Simulation summary

| crystal | system | theory | remark | result |
|---|---|---|---|---|
| H interstitial in amorphous Ga-Zn-O (Ga:Zn = 5:1) | sample #4, 174 atoms | HSE06 + transition-state theory with r2SCAN prefactors | a learned potential made the glass; the activation energy is too high, to judge by measurements | log D0 (base 10, D0 in cm²/s) from the Arrhenius relation D = D0 exp(-Ea/kT), q = +1, 100 to 400 °C -1.0 |
| amorphous indium gallium zinc oxide (In:Ga:Zn = 5:1:6 in atomic ratio) with interstitial hydrogen | sample #3, 162 atoms | HSE06 + transition-state theory with r2SCAN prefactors | a learned potential made the glass; the activation energy is too high, to judge by measurements | log D0 (base 10, D0 in cm²/s) from the Arrhenius relation D = D0 exp(-Ea/kT), q = +1, 100 to 400 °C -1.0 |
| H interstitial in amorphous In-Zn-O (In:Zn = 2:1) | sample #5, 168 atoms | HISS + transition-state theory with r2SCAN prefactors | a learned potential made the glass; the activation energy is too high, to judge by measurements | log D0 (base 10, D0 in cm²/s) from the Arrhenius relation D = D0 exp(-Ea/kT), q = +1, 100 to 400 °C -0.8 |
| amorphous indium gallium zinc oxide (In:Ga:Zn = 2:1:3 in atomic ratio) with interstitial hydrogen | sample #7, 162 atoms | HSE06 + transition-state theory with r2SCAN prefactors | a learned potential made the glass; the activation energy is too high, to judge by measurements | log D0 (base 10, D0 in cm²/s) from the Arrhenius relation D = D0 exp(-Ea/kT), q = +1, 100 to 400 °C -1.8 |
| oxygen vacancy (V_O) in amorphous indium gallium zinc oxide with In:Ga:Zn = 3:1:2 | sample #2, 168 atoms | r2SCAN + transition-state theory | a learned potential made the glass; not checked against measurements | log D0 (base 10, D0 in cm²/s) from the Arrhenius relation D = D0 exp(-Ea/kT), q = +2, 100 to 400 °C -2.4 |
| interstitial H in amorphous InGaZnO4 of low density (4.75 g/cm³) | 168-atom sample no. 8 | HISS + transition-state theory with r2SCAN prefactors | a learned potential made the glass; the activation energy is too high, to judge by measurements | log D0 (base 10, D0 in cm²/s) from the Arrhenius relation D = D0 exp(-Ea/kT), q = +1, 100 to 400 °C -1.7 |